First-principles data

compound & symmetry & system & theory & remark & isotropic hyperfine parameter a for zirconium-91 [MHz] \\
\hline
monoclinic zirconium oxide & P2$_{1}$/c & N-for-O substitution complexed with a Mg-for-Zr substitution, charge +2, spin 1/2, on the O site with 3 Zr at a mean 2.09 Å, about C1 symmetry, nucleus: Zr with 7 O at 2.05 to 2.29 Å, 3.09 Å from the atom with the most spin & DD-PBE0 on HSE06 geometries & the isotropic part is numerically unsure by about 3 MHz; the isotropic part lacks core polarization & -15.4 \\
hafnium zirconate & Pc & W-for-Hf substitution complexed with a La-for-Zr substitution, polar orthorhombic phase, Hf and Zr in alternate (001) planes, charge -2, spin 3/2, about C1 symmetry, nucleus: Zr with 7 O at 2.05 to 2.25 Å, 3.38 Å from the atom with the most spin & PBEsol on HSE06 geometries & hardly checked against measurements for such a metal; the isotropic part is numerically unsure by about 3 MHz; the isotropic part lacks core polarization & -5.97 \\